Computed values

1. ordered CdSiP0.5As1.5 in C2, No. 5, S_P, 1/4 substitution: DFT (PBEsol) substitutional energy 0.40 eV
2. NiAs-type TiSe in P6_3/mmc, No. 194, vanadium replacing titanium, 1/18 substitution: r²SCAN+SOC substitutional energy 1.32 eV
3. CuBS2 in I-42d, Pb substituting for Cu, 1 in 8: TM (remark: doubtful: it includes the strain energy of another functional's geometry) substitutional energy 4.06 eV
4. ZnIn2SnAs4 in I-42m, No. 121, Au_Zn, 1/4 substitution: r²SCAN+SOC (remark: doubtful: it includes the strain energy of another functional's geometry) substitutional energy 1.29 eV
5. rock-salt InP in Fm-3m, No. 225, Au_In, 1/27 substitution: BLYP (remark: doubtful: it includes the strain energy of another functional's geometry) substitutional energy 0.83 eV
6. α-As2Te3 in C2/m, No. 12, W_As (6-fold site), 1/12 substitution: SOGGA11 (remark: doubtful: it includes the strain energy of another functional's geometry) substitutional energy 0.80 eV
7. BaTaSe3 in P63/mmc, K substituting for Ba, 1 in 6: PET-OMat-S (machine-learned potential) substitutional energy 1.27 eV
8. MgRhPdZn in F-43m, Ca substituting for Mg, 1 in 8: r²SCAN+SOC (remark: doubtful) substitutional energy 0.94 eV
9. Sc8GeAs5 in I-4, No. 82, Sb_As (site 1 of 2), 1/10 substitution: MACE-MPA-0 (machine-learned potential) substitutional energy 1.04 eV
10. YGa2Sb in P4/mmm, No. 123, Al_Sb, 1/8 substitution: hybrid DFT (HSE06) substitutional energy 0.23 eV
11. Ba2SrHf2O7 in I4/mmm, No. 139, La_Ba, 1/4 substitution: MACE-MPA-0 (machine-learned potential) substitutional energy -0.41 eV
12. Hf2CrB6 in P-31m, No. 162, Ta_Hf, 1/6 substitution: SevenNet-0 (machine-learned potential) substitutional energy 0.79 eV